Simulation summary

compound; symmetry; method; volume-normalised absorption cross-section of a small spherical particle in water over 400–700 nm [μm²/μm³]; volume-normalised absorption cross-section of a small spherical particle in water over 700–1350 nm [μm²/μm³]
Ga3ZrY; Cmcm; DFT-r2SCAN; 15; 6.3
Ru3Y4; I-43m; DFT-r2SCAN; 14; 5.7
InOs2Pa2; P4/mbm; DFT-r2SCAN; 10; 3.1
Mn4CrV3; P4/mmm; DFT-r2SCAN; 11; 5.7
InAu; Cmcm; DFT-r2SCAN; 8.6; 2.3
Ga4PdIr3Y2; P-4m2; DFT-r2SCAN; 18; 5.8
SnNi2Tm2; P4/mbm; DFT-r2SCAN; 17; 5.1
CuPdSb2; P-3m1; DFT-r2SCAN; 17; 2.6
CoFe2Si; P4mm; DFT-r2SCAN; 11; 3.7
Ag4AcBa; P6/mmm; DFT-r2SCAN; 37; 5.5
Ag5PdMg6; P2/m; DFT-r2SCAN; 17; 2.0
CuIn2; Fddd; DFT-r2SCAN; 6.8; 2.0
PdCuAuIn; F-43m; DFT-r2SCAN; 37; 0.96
Ca3Pd7In2; R-3m; DFT-r2SCAN; 22; 5.3
Ag6NiMg5; Immm; DFT-r2SCAN; 16; 2.7
ordered Hf0.5Zr0.5; Pmma; DFT-r2SCAN; 11; 4.0
Ga3CoBa; Pm-3m; DFT-r2SCAN; 9.9; 4.7
Ba3Zn3Si2; Cmcm; DFT-r2SCAN; 20; 6.1
Sc2CrFe3; P63/mmc; DFT-r2SCAN; 14; 5.0
Al3Cu2Ca; Cmcm; DFT-r2SCAN; 11; 3.6
GaPt5Mg2B2; P4/mbm; DFT-r2SCAN; 17; 5.8
CuPtNi2Sc4; R-3m; DFT-r2SCAN; 24; 7.6
Mg4CuAu5; P4/mmm; DFT-r2SCAN; 12; 1.9
Al5Rh2La; Immm; DFT-r2SCAN; 21; 5.5
Al8Mg3Ba3; Immm; DFT-r2SCAN; 12; 4.3
SnZnAgSc; Pmmm; DFT-r2SCAN; 17; 6.6
Ga3Zn5Ca2; Ibam; DFT-r2SCAN; 18; 5.5
Ru2BaSi2; I4/mmm; DFT-r2SCAN; 16; 8.6
Ga2Pd4Ca; P4_2/mnm; DFT-r2SCAN; 20; 5.1
CuRh4Zr3; Pmmm; DFT-r2SCAN; 9.6; 4.7
Mg5Zn; P4/mmm; DFT-r2SCAN; 4.5; 1.1
MgPt2Zn; P4/mmm; DFT-r2SCAN; 19; 5.8